Computed values

We ran r2SCAN on monoclinic Zn4Rh2Ba3 [C2/m] and found that its mean Bader charge (Ba) is 1.19 e, its mean Bader charge (Rh) is -1.18 e and its mean Bader charge (Zn) is -0.30 e.
We ran r2SCAN on kuramite SnCu3S4 and found that its elastic constant (C11) is 103 GPa, its elastic constant (C12) is 70.1 GPa, its elastic constant (C13) is 68.8 GPa, its elastic constant (C33) is 106 GPa, its elastic constant (C44) is 42.3 GPa and its elastic constant (C66) is 41.9 GPa.
We ran r2SCAN on tetragonal Pd5TaAs [P4/mmm] and found that its nearest neighbours (Pd–As) is 2.55 Å, its nearest neighbours (Pd–Pd) is 2.77 Å and its nearest neighbours (Ta–Pd) is 2.77 Å.
We ran r²SCAN+rVV10 on Co2IrNb4Se12 [C2/m] and found that its magnetic moment is 0.00 μB per atom.
When orthorhombic AlZnIr2Ca2 [Ibam] is calculated with r2SCAN, the calculated band gap is 0.00 eV.
We ran r2SCAN on rhombohedral ULi8Se6 [R-3] and found that its mean Bader charge (Li) is 0.89 e, its mean Bader charge (U) is 2.01 e and its mean Bader charge (Se) is -1.52 e.
When hexagonal IrB [P-6m2] is calculated with r2SCAN (remark: elastically unstable), the density is 15.7 g/cm³.
We ran r²SCAN+rVV10 on rhombohedral ZnRhBa2 [R3m] and found that its shear modulus is 5.5 GPa, its Young's modulus is 15.0 GPa, its Poisson ratio is 0.37, its density is 5.19 g/cm³, its hydrostatic bulk modulus is 16.2 GPa and its universal anisotropy index is 5.6.
We ran r2SCAN on MgV2Te2O10 [P-1] and found that its calculated band gap is 2.21 eV.
We ran r2SCAN on cubic CdS [F-43m] and found that its elastic constant (C11) is 72.7 GPa, its elastic constant (C12) is 54.3 GPa and its elastic constant (C44) is 25.8 GPa.
When cubic AlCr2W [Fm-3m] is calculated with r2SCAN, the mean Bader basin volume (W) is 20.0 Å³, the mean Bader basin volume (Cr) is 12.7 Å³ and the mean Bader basin volume (Al) is 9.2 Å³.
We ran r2SCAN on tetragonal RhCoLaSi2 [I-4m2] and found that its nearest neighbours (Co–Si) is 2.36 Å, its nearest neighbours (Rh–Si) is 2.36 Å and its nearest neighbours (La–Si) is 3.22 Å.
We ran r²SCAN+U on tetragonal FeLaNaO4 [I4mm] and found that its volume is 12.5 Å³ per atom.
When tetragonal RhBa2SbN [P4/mmm] is calculated with r²SCAN+rVV10, the interband ε2 (0.5 eV) is 21, the interband ε2 (0.75 eV) is 14, the interband ε2 (1 eV) is 13, the interband ε2 (1.25 eV) is 6.9, the interband ε2 (1.5 eV) is 5.5 and the interband ε2 (2 eV) is 4.3.
We ran r2SCAN on Ca2Pd2Ga3 [C2/m] and found that its elastic constant (C46) is 1.6 GPa.
We ran r²SCAN+rVV10 on triclinic C9H12N2O3 [P-1] and found that its elastic constant (C44) is 9.8 GPa, its elastic constant (C55) is 7.9 GPa, its elastic constant (C66) is 5.3 GPa, its elastic constant (C14) is 1.0 GPa, its elastic constant (C15) is 2.2 GPa and its elastic constant (C16) is 0.5 GPa.
When cubic Zn3Mo3C [Fd-3m] is calculated with r2SCAN, the formation energy is -0.12 eV per atom.
We ran r2SCAN on cubic InPdCoSc [F-43m] and found that its largest spin moment within a sphere is 1.66 μB.
We ran r²SCAN+rVV10 on orthorhombic GeNb4Te4 [Pbam] and found that its band centre from the Fermi level (filled shells, Te 5s) is -11.15 eV, its electrons per atom (filled shells, Te 5p) is 4.2 and its band centre from the Fermi level (filled shells, Te 5p) is -2.71 eV.
When rhombohedral Bi2AcYO6 [R3] is calculated with HSE06, the calculated least direct gap is 4.34 eV, the calculated band gap with spin-orbit coupling is 3.72 eV and the calculated least direct gap with spin-orbit coupling is 3.79 eV.
When Tl2CoF4 [C2/m] is calculated with r²SCAN+U, the electron mass (along a) is 0.43 m_e, the electron mass (normal to the ab plane) is 0.68 m_e and the electron mass (along b) is 0.71 m_e.
We ran r²SCAN+SOC on LiCuO2 [C2/m] and found that its valence spin splitting is 0.00 meV, its valence spin splitting coefficient α is 0.00 eV Å, its conduction spin splitting is 0.00 meV and its conduction spin splitting coefficient α is 0.00 eV Å.
We ran r²SCAN+U on orthorhombic GaMnFrF6 [Imma] and found that its formation energy is -3.02 eV per atom.
When tetragonal GaCo5Hf2B2 [P4/mbm] is calculated with r2SCAN, the volume is 11.2 Å³ per atom.